Computed values

Crystal  Space group  Case  Functional  Remark  Mean electron effective mass [electron masses]
SiCl4  I-43m  at 1 GPa  TASK  doubtful  5.87
alpha-Zn2V2O7  -  at 4.5 gigapascals  vdW-DF-cx  -  1.37